[r²SCAN+rVV10] single S atom adsorbed on monolayer WSe2: nearest Se neighbor distance at the minimum-energy binding site = 2.09 angstrom, z_ad − z_top(clean) at the lowest-energy site = 1.98 angstrom, Bader charge at the lowest-energy site = -0.39 e, adatom local spin magnetic moment, magnitude, by Hirshfeld analysis at the energetically most favorable site = 0.00 μ_B
[r²SCAN+rVV10] Mn on 1L 1T-PtSe2 (one adsorbed atom) (remark: the adatom is only metastable, as it can enter the surface; the adatom is metastable, as it's lower once it enters or rearranges the surface): nearest Se neighbor distance at the minimum-energy binding site = 2.40 angstrom, z_ad − z_top(clean) at the lowest-energy site = 0.81 angstrom, Bader charge at the lowest-energy site = 1.03 e, adatom local spin magnetic moment, magnitude, by Hirshfeld analysis at the energetically most favorable site = 4.42 μ_B
[r²SCAN+rVV10] single Sb atom adsorbed on monolayer MoSe2: d_min(adatom–Se) at the saddle point of the lowest-energy hopping path = 3.59 angstrom, Δz from the clean surface's topmost atom, at the saddle point of the hop with the lowest activation energy = 3.12 angstrom, net atomic charge from Bader analysis at the saddle of the easiest hop = 0.06 e, magnitude of the adatom's Hirshfeld magnetic moment (spin only) at the easiest hop's transition state = 2.66 μ_B